Q: What does vdW-DF-cx give for a (112̄0)-oriented Al₄P₂S₃ surface (P6̄m2) (7.5 Å film) (remark: doubtful: it includes the strain energy of another functional's geometry)?
A: The surface energy is 1.15 J/m2.

Q: What does PET-OMAD-S (machine-learned potential) give for neutral Va_{Mo} in WMoSe₂Te₂ (P3m1) (24-atom cell, from the pure elements) (remark: doubtful: it includes the strain energy of another functional's geometry)?
A: The formation energy is 3.34 eV.

Task: estimate the MACE-MPA-0 (machine-learned potential) result for the (110) surface of Sc3In2N5 (C2/m) (9.1 Å film).
Answer: surface energy 1.92 J/m2

Task: estimate the PET-OMat-S+D3(BJ) (machine-learned potential) result for W₃MoSeS₅Te₂ (Pm).
Answer: shear modulus (Hill average) 31.55 GPa, Young's modulus (Hill average) 79.34 GPa, highest zone-centre vibration of the computed cell 428.5 cm⁻¹, energy of mixing from W3MoS6Te2 and W3MoSe6Te2 in the Pm structure 0.697 meV/atom and Poisson's ratio (Hill average) 0.257

Q: What does GGA-PBE give for the (001) surface of monoclinic HfO2 (P21/c) (5.3 Å film)?
A: The ionization potential is 7.04 eV.

Q: What does GGA-PBEsol give for a two-dimensional crystal of GeBi₂Te₄ (R3̄m) (2 layers)?
A: The electron affinity is 4.41 eV.

Q: What does vdW-DF-cx give for a (110)-oriented rocksalt YBi surface (11.0 Å film)?
A: The density of states within about 0.2 eV of the Fermi level is 0.332 states/eV per atom.

Task: estimate the LAK result for Pb₂ZrTiO₆ (I4mm) (remark: doubtful: the cell and its end members may not have kept one structure).
Answer: energy of mixing from PbTiO3 and PbZrO3 in the P4mm structure 7.272 meV/atom

Task: estimate the DFT-LDA result for TaSiAs (P4/nmm).
Answer: density of states within about 0.2 eV of the Fermi level 0.247 states/eV per atom

Q: What does GGA-PBE give for the (010) surface of GeSiO4 (P21/c) (6.6 Å film)?
A: The electron affinity is 5.62 eV.

Task: estimate the PBE+D3(BJ) result for a two-dimensional crystal of CdI2-type SnSe₂ (1 layer).
Answer: ionization potential 5.96 eV

Q: What does rev-vdW-DF2 give for a two-dimensional crystal of WS₂ (P6₃/mmc) (3 layers)?
A: The hole mass (harmonic mean over directions) is 0.683 m_e.

Q: What does DFT-LDA give for a (010)-oriented TiNbO₄ surface (Cmmm) (13.4 Å film)?
A: The mean distance to the nearest neighbour is 1.927 Å, the distance between the film's outermost nuclei is 12.68 Å and the shortest distance between two atoms is 1.810 Å.

Q: What does PET-OMAD-S (machine-learned potential) give for a (001)-oriented rocksalt ZnO surface (Fm3̄m) (6.5 Å film)?
A: The surface energy is 0.70 J/m2.

Q: What does rev-vdW-DF2 give for a two-dimensional crystal of Hf₂VS₃Te₃ (Cm) (2 layers) (remark: doubtful)?
A: The cleavage energy is 0.37 J/m2.

Q: What does GGA-PBEsol give for SnSiGe₄N₈ (C2/m) (remark: doubtful)?
A: The formation energy is -0.18 eV/atom.